Calculated properties

| crystal | space group | system | method | remark | result |
|---|---|---|---|---|---|
| Bi2CaO6(0001) surface | #162 | outermost layer a half-occupied layer of Ca, subsurface 3 O, from the bulk band edges | HSE | - | E_vac − E_CBM 4.6 eV |
| ordered Mg0.2Cd0.8S | #160 | Li(Mg) center | r2SCAN+rVV10 with HSE06 band edges | - | trap level Et − Ev (0/-1) 0.33 eV; trap depth Ec − Et (0/-1) 2.06 eV |
| La3AgSiS7 | P63 | N on S's site, site 6c at 0.12 0.59 0.77, in the growth that favours it most | r2SCAN with HSE06 band edges | - | defect formation energy E^f for a mid-gap Fermi level 2.29 eV |
| monoclinic zirconium dioxide | #14 | Ca(Zr) center | PBE0 | the host may rearrange around Ca_Zr(0) | metastable trap level Et − Ev (0/-1) 2.05 eV |
| KP3Si2 | #15 | O(P) center, Wyckoff position 8f (0.17, 0.06, 0.94) | r2SCAN with HSE06 band edges | - | trap level Et − Ev (+1/0) 1.64 eV; trap depth Ec − Et (+1/0) 0.04 eV |
| AgO6PtTe(001) surface | #15 | outermost layer Ag, subsurface 3 O, from the bulk band edges | HSE | - | E_vac − E_CBM 4.9 eV |
| SbSe3Y | #11 | Sb(Se) center, Wyckoff position 2e at (0.42, 0.25, 0.34) | HSE | - | trap level Et − Ev (0/-1) 0.43 eV; trap depth Ec − Et (0/-1) 0.91 eV |
| PtRh3Y2(10-11) surface | #166 | outermost layer a half-occupied layer of Rh, subsurface Y | r²SCAN | - | work function 3.1 eV |
| MgHgCd2S4 | I-42m | - | r2SCAN+rVV10 | - | volume per atom 24 Å3/atom |
| ZrGeSb | P4/nmm | (100) surface, ending in half a plane of ZrGeSb over ZrGeSb | r²SCAN | - | surface relaxation Δz of the outer Ge atoms (relative to the slab center, outward positive) -0.05 angstrom; surface relaxation Δz of the outer Zr atoms (relative to the slab center, outward positive) -0.11 angstrom; surface relaxation Δz of the outer Sb atoms (relative to the slab center, outward positive) 0.06 angstrom |
| monoclinic hafnia | #14 | Ti(Hf) center | HSE | shallow levels aren't counted | most positive stable charge state 1 e; lowest stable charge state -2 e |
| Li4O5U | #87 | S(O) center, Wyckoff position 8h (0.09, 0.71, 0) | r2SCAN with HSE06 band edges | - | unpaired electron number in the q = +3 state 1; unpaired electron number in the q = +2 state 0.00; unpaired electron number in the q = +1 state 1; unpaired electron number in the q = 0 state 0.00 |